Crystal	Symmetry	System	Theory	Remark	Result
Au2Be	I4/mmm	r2SCAN-relaxed structure	r2SCAN	-	average Fermi velocity 13.2 ×10⁵ m/s
diamond cubic Si	Fd-3m	interstitial Be, net spin 0 μB at charge +2 and 1 μB at charge +1	HSE06	-	offset ΔQ of the potential energy curve minima for charge states +2 and +1 3.81 amu^½ Å; max. atomic displacement, +2/+1 1.18 Å
the gas-phase dissociative ionization e⁻ + Hthd → (CH3)2CC(OH)CHC(O)C(CH3)3⁺ (rearranged) + CH3 + 2 e⁻	-	parent molecule: 2,2,6,6-tetramethyl-3,5-heptanedione (enol)	ωB97M-V//ωB97X-D3(BJ)	-	thermochemical threshold at 0 K 8.80 eV
formation of the Sn(NH2)2⁺/F⁻ ion pair in electron collisions with free SnF(NH2)2 molecules	-	-	B2GP-PLYP-D3(BJ)//ωB97X-D3(BJ)	not checked against measurements	thermochemical threshold at 0 K 8.15 eV